First-principles data

Formula, Method, Shortest interatomic distance to Al at the top of the lowest hopping barrier [Å], "Δz from the clean surface's topmost atom, at the saddle point of the hop with the lowest activation energy [Å]", net Bader charge at the saddle point of the lowest-energy hopping path [e], Absolute Hirshfeld spin moment of the adatom at the saddle point of the easiest hop [μ_B]
one Ag atom adsorbed on the Al(111) slab with an applied equibiaxial tensile strain of 3%, r²SCAN+rVV10, 2.50, 1.80, -0.94, 0.00